compound  symmetry  functional  remark  net moment [μB/atom]
Ta3Ir3ZnSb2  Imm2  HSE  -  0.00
ThSr2Te4  Cmmm  r²SCAN  -  0.00
scandium(III) molybdate  Pbcn  r²SCAN  -  0.00
ScYBrCl2  C2/m  r2SCAN+rVV10  -  0.00
NaYSe2  R-3m  r2SCAN+rVV10  -  0.00
NbNaO2  P-6m2  HSE  -  0.00
ZrRaO3  Pm-3m  r2SCAN+rVV10  -  0.00
BaTiSe3  P63/mmc  rev-vdW-DF2  -  0.00
ZrOSe  Pnma  r²SCAN  -  0.00
CaSbO2I  P21/m  r2SCAN+rVV10  -  0.00
PdRh3Ba2  R-3m  r2SCAN+rVV10  the magnetic order is undecided  0.17
Pd6Tb2P  Fm-3m  r²SCAN  4f moments left out  0.00